Computed values

- MgAu5Ga (P4/mmm): r2SCAN E_form -0.3 eV per atom
- GaCuBaF6 (C2): r2SCAN average atomic basin volume of barium from Bader analysis 26.3 Å3, average atomic basin volume of copper from Bader analysis 15.4 Å3, average atomic basin volume of gallium from Bader analysis 6.5 Å3, average atomic basin volume of fluorine from Bader analysis 15.2 Å3
- Cr3PdTe8 (R-3m): r2SCAN+rVV10 average atomic basin volume of palladium from Bader analysis 17.6 Å3, average atomic basin volume of chromium from Bader analysis 11.8 Å3, average atomic basin volume of tellurium from Bader analysis 33.3 Å3
- GaUCl6 (C2/m): r2SCAN+rVV10 atomic volume 30 Å^3/atom
- PdSe2 (palladium diselenide) (Pnnm): r2SCAN worst-axis resistivity scaling figure of merit ρ_0 × λ 17.0 ×10⁻¹⁶ Ω m²
- RhTeI (P21/m): r2SCAN + spin-orbit coupling spin-splitting energy ΔE (VB) 0.00 meV, valence-band spin-splitting constant 0.00 eV Å, CB spin splitting 0.00 meV, linear spin-splitting coefficient of the conduction band 0.00 eV Å
- Mg2Tb (P63/mmc): r2SCAN NN Mg–Mg separation 2.95 Å, first-neighbor distance r(Tb–Mg) 3.53 Å
- Ca5Ba (Cm): r2SCAN electronic DOS at the Fermi energy 0.49 per eV per atom
- SnNi4La2Ge3 (P-4m2): r2SCAN number of 5s electrons per tin atom in filled states 1.3, occupied Sn 5s band center relative to the Fermi level -7.88 eV, number of 5p electrons per tin atom in filled states 2.8, occupied Sn 5p band center relative to the Fermi level -3.49 eV, number of 4s electrons per germanium atom in filled states 1.4, occupied Ge 4s band center relative to the Fermi level -8.86 eV
- PuCu2S3 (P21/m): r2SCAN+rVV10 occupied S 3p band center relative to the Fermi level -3.60 eV
- NO2TaF6 (Cmmm): r2SCAN+rVV10 energy above the convex hull 0.0 meV atom⁻¹, cohesive energy of the solid 4.80 eV per atom, crystal density 4.35 g/cc, E_form (SOC) -2.379 eV per atom
- Ru5TaHf4 (P4/mmm): r2SCAN hafnium 5d density of states at the Fermi energy per eV per hafnium atom 0.18, tantalum 5d density of states at the Fermi energy per eV per tantalum atom 0.64, ruthenium 4d density of states at the Fermi energy per eV per ruthenium atom 0.42
- Ag6PF12 (R-3): r2SCAN silver 4d density of states at the Fermi energy per eV per silver atom 0.81, phosphorus 3p density of states at the Fermi energy per eV per phosphorus atom 0.003, fluorine 2p density of states at the Fermi energy per eV per fluorine atom 0.15
- IrLa2Ge2 (C2/m): r2SCAN atomic volume 24 Å^3/atom
- Lu2EuTe4 (P2/m): r2SCAN+rVV10 Eu-site V_zz -4.72 ×10²¹ V/m², EFG asymmetry (Eu) 0.38, magnitude of C_Q(Eu) 103 MHz, highest NQR transition frequency for Eu 30.1 MHz
- CuMnY2C (P4/mmm): r2SCAN first-neighbor distance r(Mn–C) 1.94 Å, first-neighbor distance r(Y–C) 2.46 Å, first-neighbor distance r(Y–Cu) 3.13 Å
- BaCo2P2O8 (P-3): r2SCAN+U average spin moment per Co atom including induced moments 3 μB
- NaZnP (P4/nmm): r2SCAN band gap pressure coefficient 24.4 meV/GPa, calculated slope of E_g versus the natural logarithm of volume -1.20 eV, calculated hydrostatic deformation potential of the lowest direct gap (dE/d ln V) -1.20 eV, bulk modulus 48.9 GPa
- Sr13Mn8O30 (P-1): r2SCAN+U mean Bader effective charge Q_B of Sr 1.62 e, mean Bader effective charge Q_B of Mn 1.96 e, mean Bader effective charge Q_B of O -1.22 e
- ZnZr4Mg (P4/mmm): r2SCAN shear modulus μ 35.6 GPa, Young's modulus 92.8 GPa, Poisson ratio 0.30, crystal density 5.76 g/cc, bulk modulus 78.8 GPa, A_U 2.4
- NpSc3Tl3Se8 (R-3m): r2SCAN+rVV10 E_form -1.5 eV per atom
- ZnPdYGe2 (I-4m2): r2SCAN number of 4d electrons per yttrium atom in filled states 2.2, occupied Y 4d band center relative to the Fermi level -2.83 eV, number of 4d electrons per palladium atom in filled states 9.3, occupied Pd 4d band center relative to the Fermi level -3.82 eV, number of 3d electrons per zinc atom in filled states 9.9, occupied Zn 3d band center relative to the Fermi level -8.07 eV
- ScLiGeS3 (P21/m): r2SCAN+rVV10 electron m* (∥ b) 0.38 m_0, electron effective mass at 10° from the a axis 3.7 m_0, electron effective mass m_e* at 10° from the (001) normal 33 m_0
- AlPt2Ca (P63/mmc): r2SCAN atomic volume 19 Å^3/atom
- GaAgY (P-62m): r2SCAN position of the reflectivity dip 610 nm, reflectance at the dip minimum 47 %
- PdAg2O2 (C2/m): r2SCAN energy separation between the two highest valence bands 0.55 eV
- Rb4V6O24Te3 (R-3c): r2SCAN net spin moment 0.0 μB per atom
- half-Heusler SnAlLi: r2SCAN conduction-band density-of-states effective mass 1.7 m_0, N_c at 300 K 5.3e+19 cm^-3, splitting between the lowest and second-lowest conduction bands 0.28 eV, effective hole mass 0.16 m_0, hole DOS effective mass 1.3 m_0, hole effective density of states (Nv) at 300 K 3.8e+19 cm^-3
- Mg6ZnIn (P4/mmm): r2SCAN mean Bader effective charge Q_B of Mg 1.00 e, mean Bader effective charge Q_B of Zn -2.85 e, mean Bader effective charge Q_B of In -3.15 e
- Ca3Pd8Sb (R3m): r2SCAN average atomic basin volume of calcium from Bader analysis 13.3 Å3, average atomic basin volume of palladium from Bader analysis 20.1 Å3, average atomic basin volume of antimony from Bader analysis 24.9 Å3
- TcRb2I2Cl4 (I4/mmm): r2SCAN+rVV10 energy offset ΔE to the next same-spin valence band 0.00 eV
- Ag2Sc5 (Ibam): r2SCAN Ag-site V_zz 9.27 ×10²¹ V/m², EFG asymmetry (Ag) 0.39